Calculated properties

a parallel bilayer of WS2 on MoS2 in AbA CaC stacking, sites lettered from the bottom, anions in capitals, strained to a common lattice, doped by two symmetric gates, carriers at 300 K, atoms held fixed | LDA (remark: not checked against measurements) | electronic free energy relative to AbA BcB stacking at an electron density of 3×10¹³ cm⁻² -0.54 meV per unit cell
a parallel bilayer of MoSe2 midway between AbA BcB and AbA CaC stacking, sites lettered from the bottom, anions in capitals, doped by two symmetric gates, carriers at 300 K, atoms held fixed | r2SCAN+rVV10 (remark: not checked against measurements) | electronic free energy relative to AbA BcB stacking at an electron density of 3×10¹³ cm⁻² 15.05 meV per unit cell